Computed values

PBEsol on HSE06 geometries predicts that Si on Hf's site next to Sr on Hf's site in monoclinic HfO2 [P21/c] (charge -1, spin 1/2, about C1 symmetry, nucleus: Sr with 7 O at 2.27 to 2.61 Å, part of the defect, 4.41 Å from the atom with the most spin) (remark: this charge is never the stable one; the sign means little, as η is near 1) has a nuclear quadrupole coupling constant of ⁸⁷Sr of -93.7 MHz. PBEsol on HSE06 geometries predicts that a Cr_{Ti} center in tetragonal SrTiO3 [I4/mcm, tetragonal] (charge +1, spin 1/2, about C1 symmetry, nucleus: Sr with 12 O at 2.65 to 2.95 Å, 3.31 Å from the atom with the most spin) (remark: some of the distortion may be the host's own) has a nuclear quadrupole coupling constant of ⁸⁷Sr of 7.20 MHz and a spin-up minus spin-down electron count in the atom's Voronoi cell of 0.002 electrons.